First-principles data

formula  functional  shortest interatomic distance to Te at the equilibrium adsorption site (lowest in energy) [Å]  vertical distance above the outermost atom of the clean surface, at the minimum-energy site [Å]  Bader charge at the most stable site [e]  abs(m_s) of the adatom from Hirshfeld partitioning, lowest-energy adsorption site [μ_B]
a single Pt adatom on monolayer MoTe2  r2SCAN+rVV10  2.52  1.16  -0.50  0.00